DFT results

monoclinic BeZn2CdTe4 (beryllium zinc cadmium telluride) (Pm, monoclinic) | PET-MAD-S 1.6 (machine-learned potential) | average volume per atom 28.4 Å³ per atom
tetragonal Fe-Co compound Fe4Co5 (I4/mmm, tetragonal), lattice fixed to that of Fe4Pd5 | EAM (force field) | lowest optical phonon frequency at Γ (imaginary shown as negative) 112.9 1/cm